At the vdW-DF-cx level, Au<sub>2</sub>RbCs<sub>3</sub>P<sub>2</sub> [Pm, monoclinic] shows a calculated widest gap near the Fermi level of 0.797 eV and a calculated gap between filled and empty levels of 0.797 eV.

According to HSE, MoWSiGe<sub>3</sub>(010) [Cm, monoclinic] (4.9 Å film) has a work function of 4.83 eV.